When interstitial O in a bcc W Σ27 (1 $\bar{4}$ 1)/($\bar{1}$1 $\bar{4}$ 5) asymmetric GB with 35.4° misorientation (site ranked 3 of 88 from the most stable by a learned potential, 0.78 solute atoms per nm²) is calculated with RPBE (remark: not checked against measurements), the segregation energy from its most stable site in bulk W (negative if bound) is -3.03 eV.